Calculated properties

RPBE//rev-vdW-DF2 gives the dissociation of adsorbed NH$_{2}$ into adsorbed NH and H on the N/Ti-terminated TiN(100) surface (remark: not checked against measurements) a reaction energy at infinite separation of the adsorbed species of 1.09 eV.